Task: estimate the rev-vdW-DF2 result for Ti_3 cluster on monolayer WS<sub>2</sub> (lowest form found, unreacted with the surface) (remark: the same calculation in r2SCAN+rVV10 missed its lab check; rests on an intact structure that is metastable against reacting with the surface).
Answer: average adatom–adatom binding energy per atom of the cluster, isolated-adatom reference (positive = attractive) 1.59 eV, detachment energy of one atom to an isolated adatom 3.25 eV, per-atom energy with the bulk metal as zero 1.63 eV and average binding energy per atom of the supported cluster, free-atom reference (positive = bound) 3.75 eV

Q: What does PBEsol give for Al_4 cluster on the clean m-HfO<sub>2</sub>(-111) surface (lowest form found, unreacted with the surface) (remark: the same calculation in r2SCAN+rVV10 missed its lab check; rests on an intact structure that is metastable against reacting with the surface)?
A: The average adatom–adatom binding energy per atom of the cluster, isolated-adatom reference (positive = attractive) is 0.50 eV and the detachment energy of one atom to an isolated adatom is 0.95 eV.

Task: estimate the HSE06+D3(BJ)//r2SCAN+rVV10 result for Mo2 cluster adsorbed on Si(111) with 1 ML H (H to top Si atom ratio of 1:1) (lowest form found, including any reaction with the surface) (remark: the same calculation in r2SCAN+rVV10 missed its lab check; it reacts with the surface, and a lower structure may well be missing).
Answer: average adatom–adatom binding energy per atom of the cluster, isolated-adatom reference (positive = attractive) 0.65 eV and average binding energy per atom of the supported cluster, free-atom reference (positive = bound) 3.01 eV

Q: What does rev-vdW-DF2 give for Mo_3/SiO<sub>2</sub>(101) (α-cristobalite, 4.9 NH<sub>2</sub> nm⁻²) (lowest form found, unreacted with the surface) (remark: the same calculation in r2SCAN+rVV10 missed its lab check; may include a change of the surface itself; rests on an intact structure that is metastable against reacting with the surface; the surface is metastable, as it has a lower form)?
A: The average adatom–adatom binding energy per atom of the cluster, isolated-adatom reference (positive = attractive) is 2.52 eV, the detachment energy of one atom to an isolated adatom is 2.88 eV, the per-atom energy with the bulk metal as zero is 3.73 eV and the average binding energy per atom of the supported cluster, free-atom reference (positive = bound) is 3.02 eV.

Task: estimate the r2SCAN+rVV10 result for a 3-atom copper nucleus on clean TiN(111) (Ti-terminated) (lowest form found, unreacted with the surface) (remark: this method missed its lab check; the program warned about an electronic state; the slab's magnetism may be an artefact).
Answer: average adatom–adatom binding energy per atom of the cluster, isolated-adatom reference (positive = attractive) 0.24 eV, detachment energy of one atom to an isolated adatom 0.45 eV, per-atom energy with the bulk metal as zero 0.08 eV and average binding energy per atom of the supported cluster, free-atom reference (positive = bound) 4.06 eV

Q: What does RPBE give for Ta cluster with 5 atoms on Cu(100) (lowest form found, unreacted with the surface) (remark: the same calculation in r2SCAN+rVV10 missed its lab check)?
A: The average adatom–adatom binding energy per atom of the cluster, isolated-adatom reference (positive = attractive) is 1.98 eV, the detachment energy of one atom to an isolated adatom is 2.40 eV, the per-atom energy with the bulk metal as zero is 1.68 eV, the average binding energy per atom of the supported cluster, free-atom reference (positive = bound) is 5.79 eV and the energy to split into supported clusters of 3 and 2 atoms is 2.91 eV.

Task: estimate the PBEsol result for Cu_2 on H-terminated Ge(100)-(2×1), one H per dimer atom (lowest form found, unreacted with the surface) (remark: the same calculation in r2SCAN+rVV10 missed its lab check; an atom lies within the surface; includes the cost of raising sunken adatoms to the surface; rests on an intact structure that is metastable against reacting with the surface).
Answer: average adatom–adatom binding energy per atom of the cluster, isolated-adatom reference (positive = attractive) 0.27 eV and detachment energy of one atom to an isolated adatom 0.54 eV

Q: What does PBEsol give for a 4-atom In cluster on the bare α-Al<sub>2</sub>O<sub>3</sub>(0001) surface (lowest form found, unreacted with the surface) (remark: the same calculation in r2SCAN+rVV10 missed its lab check; the flat form isn't level)?
A: The average adatom–adatom binding energy per atom of the cluster, isolated-adatom reference (positive = attractive) is 0.58 eV, the detachment energy of one atom to an isolated adatom is 1.16 eV, the average binding energy per atom of the supported cluster, free-atom reference (positive = bound) is 2.20 eV and the energy to split into supported clusters of 2 and 2 atoms is 0.65 eV.

Q: What does r2SCAN+rVV10 give for 3-atom Pd cluster on the unpassivated (001) surface of β-Mo<sub>2</sub>N-type tetragonal W<sub>2</sub>N (lowest form found, unreacted with the surface) (remark: this method missed its lab check; rests on an intact structure that is metastable against reacting with the surface; the slab's magnetism may be an artefact; the surface is metastable, as it has a lower form)?
A: The average adatom–adatom binding energy per atom of the cluster, isolated-adatom reference (positive = attractive) is -0.26 eV, the detachment energy of one atom to an isolated adatom is 0.41 eV and the average binding energy per atom of the supported cluster, free-atom reference (positive = bound) is 4.55 eV.

Q: What does PBEsol give for Rh6 cluster adsorbed on clean AlN(10-10) (lowest form found, unreacted with the surface) (remark: the same calculation in r2SCAN+rVV10 missed its lab check; a larger cell may hold a lower, longer shape; the flat form isn't level)?
A: The average adatom–adatom binding energy per atom of the cluster, isolated-adatom reference (positive = attractive) is 1.04 eV, the detachment energy of one atom to an isolated adatom is 1.56 eV, the per-atom energy with the bulk metal as zero is 1.55 eV, the average binding energy per atom of the supported cluster, free-atom reference (positive = bound) is 5.12 eV, the energy to split into supported clusters of 4 and 2 atoms is 1.99 eV and the energy to split into supported clusters of 3 and 3 atoms is 1.80 eV.

Task: estimate the r2SCAN+rVV10 result for Al_5 cluster on monolayer MoS<sub>2</sub> (lowest form found, unreacted with the surface) (remark: this method missed its lab check; a larger cell may hold a lower, longer shape).
Answer: average adatom–adatom binding energy per atom of the cluster, isolated-adatom reference (positive = attractive) 0.71 eV, detachment energy of one atom to an isolated adatom 0.97 eV, per-atom energy with the bulk metal as zero 1.50 eV, average binding energy per atom of the supported cluster, free-atom reference (positive = bound) 2.24 eV and energy to split into supported clusters of 3 and 2 atoms 1.99 eV

Q: What does r2SCAN+rVV10 give for Ti cluster with 5 atoms on W(110) (lowest form found, unreacted with the surface) (remark: this method missed its lab check)?
A: The average adatom–adatom binding energy per atom of the cluster, isolated-adatom reference (positive = attractive) is 0.18 eV, the detachment energy of one atom to an isolated adatom is 0.25 eV, the per-atom energy with the bulk metal as zero is -0.45 eV, the average binding energy per atom of the supported cluster, free-atom reference (positive = bound) is 5.32 eV and the energy to split into supported clusters of 3 and 2 atoms is 0.53 eV.

Task: estimate the RPBE result for a 6-atom platinum nucleus on clean WC(0001) (W-terminated) (lowest form found, unreacted with the surface) (remark: the same calculation in r2SCAN+rVV10 missed its lab check; a larger cell may hold a lower, longer shape).
Answer: average adatom–adatom binding energy per atom of the cluster, isolated-adatom reference (positive = attractive) 0.00 eV, detachment energy of one atom to an isolated adatom -0.11 eV, per-atom energy with the bulk metal as zero -0.86 eV, average binding energy per atom of the supported cluster, free-atom reference (positive = bound) 5.69 eV, energy to split into supported clusters of 4 and 2 atoms -0.03 eV and energy to split into supported clusters of 3 and 3 atoms -0.06 eV

Task: estimate the r2SCAN+rVV10 result for a 5-atom Ni cluster on bare β-Si3N4(0001) (lowest form found, unreacted with the surface) (remark: this method missed its lab check; the surface is metastable, as it has a lower form).
Answer: average adatom–adatom binding energy per atom of the cluster, isolated-adatom reference (positive = attractive) 0.04 eV, per-atom energy with the bulk metal as zero 0.35 eV, average binding energy per atom of the supported cluster, free-atom reference (positive = bound) 4.50 eV and energy to split into supported clusters of 3 and 2 atoms -0.24 eV

Q: What does rev-vdW-DF2 give for Ti_4 cluster on monolayer WSe<sub>2</sub> (lowest form found, unreacted with the surface) (remark: the same calculation in r2SCAN+rVV10 missed its lab check)?
A: The average adatom–adatom binding energy per atom of the cluster, isolated-adatom reference (positive = attractive) is 1.54 eV, the per-atom energy with the bulk metal as zero is 2.07 eV, the average binding energy per atom of the supported cluster, free-atom reference (positive = bound) is 3.31 eV and the energy to split into supported clusters of 2 and 2 atoms is 3.54 eV.

Q: What does r2SCAN+rVV10 give for a cluster of 4 Ru atoms on the clean rutile TiO<sub>2</sub>(110) surface (lowest form found, unreacted with the surface) (remark: this method missed its lab check; depends on the slab's thickness)?
A: The average adatom–adatom binding energy per atom of the cluster, isolated-adatom reference (positive = attractive) is 1.55 eV, the detachment energy of one atom to an isolated adatom is 2.17 eV, the per-atom energy with the bulk metal as zero is 2.62 eV, the average binding energy per atom of the supported cluster, free-atom reference (positive = bound) is 4.05 eV and the energy to split into supported clusters of 2 and 2 atoms is 1.97 eV.

Task: estimate the r2SCAN+rVV10 result for Pd_n (n = 3) on O-precovered Ru(0001) (¼ ML O in hcp hollows, 2×2 periodicity) (lowest form found, unreacted with the surface) (remark: this method missed its lab check; rests on an intact structure that is metastable against reacting with the surface; the slab's magnetism may be an artefact).
Answer: average adatom–adatom binding energy per atom of the cluster, isolated-adatom reference (positive = attractive) 0.16 eV, detachment energy of one atom to an isolated adatom 0.41 eV and average binding energy per atom of the supported cluster, free-atom reference (positive = bound) 3.86 eV

Q: What does PBEsol give for Ru3 cluster adsorbed on clean GaN(10-10) (lowest form found, unreacted with the surface) (remark: the same calculation in r2SCAN+rVV10 missed its lab check; the flat form isn't level)?
A: The average adatom–adatom binding energy per atom of the cluster, isolated-adatom reference (positive = attractive) is 1.17 eV, the detachment energy of one atom to an isolated adatom is 1.11 eV, the per-atom energy with the bulk metal as zero is 2.94 eV and the average binding energy per atom of the supported cluster, free-atom reference (positive = bound) is 4.83 eV.

Q: What does PBEsol give for Co_4 on clean Ta-terminated θ-TaN(0001) (lowest form found, unreacted with the surface) (remark: the same calculation in r2SCAN+rVV10 missed its lab check; its magnetic state differs between methods)?
A: The average adatom–adatom binding energy per atom of the cluster, isolated-adatom reference (positive = attractive) is 0.00 eV, the detachment energy of one atom to an isolated adatom is 0.00 eV, the per-atom energy with the bulk metal as zero is 0.15 eV, the average binding energy per atom of the supported cluster, free-atom reference (positive = bound) is 5.67 eV and the energy to split into supported clusters of 2 and 2 atoms is 0.14 eV.

Q: What does PBEsol give for Co cluster with 4 atoms on Ti(0001) (lowest form found, unreacted with the surface) (remark: the same calculation in r2SCAN+rVV10 missed its lab check; includes a change of the slab's own moment; the program warned about an electronic state; the slab's magnetism may be an artefact; its magnetic state differs between methods)?
A: The average adatom–adatom binding energy per atom of the cluster, isolated-adatom reference (positive = attractive) is 0.05 eV and the detachment energy of one atom to an isolated adatom is 0.11 eV.